With HSE06, we obtain for Ag$_{2}$BeGeS$_{4}$ [Pc, no. 7] a formation energy of -0.53 eV/atom.
With HSE06, we obtain for ZnMgPBr [Pna2$_1$, no. 33] a formation energy of -0.82 eV/atom.
With r2SCAN+U+rVV10, we obtain for Mn$_7$As$_6$O$_{20}$H$_8$ [R$\bar{3}$, no. 148] a formation energy of -1.52 eV/atom.
Calculations on yttrium silver telluride (YAg$_5$Te$_4$) [C2/c, no. 15] with r2SCAN+rVV10 yield a formation energy of -0.44 eV/atom.